Simulation summary

| crystal | case | functional | remark | initial-state Ga 1s binding energy relative to the average for gallium in the defect-free film [eV] | Ga 1s binding energy shift in the initial-state approximation, relative to the same atom without the defect [eV] |
|---|---|---|---|---|---|
| amorphous oxide of Ga and Zn in the atomic ratio 5:1 | Ga atom (bonded to 5 O; 3.73 Å from the defect) at interstitial H (charge +1; as a hydroxyl; nearest metals Ga at 2.5 Å, Ga at 2.5 Å, Ga at 2.8 Å, Zn at 3.1 Å and Zn at 3.3 Å) | DFT (r2SCAN) | not checked against measurements; a learned potential made the glass; without the cell's charged background, about 0.2 eV higher per unit of positive charge; with the core hole its sign may differ | 0.21 | 0.10 |
| amorphous oxide of Ga and Zn in the atomic ratio 2:1 | Ga atom (bonded to 4 O; 3.64 Å from the defect) at interstitial H (charge +1; as a hydroxyl; nearest metals Ga at 2.4 Å, Zn at 2.5 Å, Ga at 2.6 Å, Ga at 3.0 Å and Ga at 3.1 Å) | DFT (r2SCAN) | not checked against measurements; a learned potential made the glass; without the cell's charged background, about 0.2 eV higher per unit of positive charge; with the core hole its sign may differ | -0.05 | 0.10 |
| amorphous oxide of In and Ga in the atomic ratio 1:5 | Ga atom (bonded to 5 O; 3.12 Å from the defect) at interstitial H (charge -1; as H on metal; nearest metals Ga at 1.5 Å, Ga at 2.6 Å, Ga at 2.7 Å, In at 2.8 Å and Ga at 3.1 Å) | DFT (r2SCAN) | not checked against measurements; a learned potential made the glass; usually not the lowest form at this charge; includes a lasting rearrangement of the glass; without the cell's charged background, about 0.2 eV higher per unit of positive charge; with the core hole its sign may differ | -0.09 | 0.10 |
| amorphous oxide of Ga and Zn in the atomic ratio 1:2 | Ga atom (bonded to 4 O; to 5 O without the defect; 2.30 Å from the defect) at an O vacancy (charge +2; the missing O was bonded to 1 Ga and 3 Zn; nearest metals Zn at 2.1 Å, Ga at 2.3 Å, Zn at 2.5 Å, Zn at 2.7 Å and Zn at 2.9 Å) | DFT (r2SCAN) | not checked against measurements; a learned potential made the glass; includes a lasting rearrangement of the glass; without the cell's charged background, about 0.2 eV higher per unit of positive charge; with the core hole its sign may differ | 0.78 | 0.58 |
| amorphous Ga2O3 | Ga atom (bonded to 4 O; to 5 O without the defect; 2.13 Å from the defect) at an O vacancy holding one H (charge +1; as H on metal; the missing O was bonded to 3 Ga; nearest metals Ga at 1.8 Å, Ga at 2.1 Å, Ga at 2.4 Å, Ga at 3.2 Å and Ga at 3.5 Å) | DFT (r2SCAN) | not checked against measurements; a learned potential made the glass; without the cell's charged background, about 0.2 eV higher per unit of positive charge; with the core hole its sign may differ | 0.54 | 0.30 |
| non-crystalline In–Ga–Zn oxide with [In]:[Ga]:[Zn] = 1:4:1 | Ga atom (bonded to 5 O; 2.49 Å from the defect) at interstitial H (charge -1; as a hydroxyl; nearest metals Ga at 2.4 Å, Ga at 2.5 Å, Ga at 2.6 Å, Ga at 3.0 Å and In at 3.1 Å) | DFT (r2SCAN) | not checked against measurements; a learned potential made the glass; metals trap two of the electrons, and in HSE06 such forms are almost never as stable as charge +1; without the cell's charged background, about 0.2 eV higher per unit of positive charge; with the core hole its sign may differ | -0.06 | 0.39 |
| amorphous oxide of In and Ga in the atomic ratio 1:1 | Ga atom (bonded to 4 O; 3.00 Å from the defect) at an O vacancy (charge 0; the missing O was bonded to 1 In and 2 Ga; nearest metals In at 1.5 Å, Ga at 1.8 Å, Ga at 2.5 Å, Ga at 3.0 Å and Ga at 3.6 Å) | DFT (r2SCAN) | not checked against measurements; a learned potential made the glass; with the core hole its sign may differ | 0.27 | -0.01 |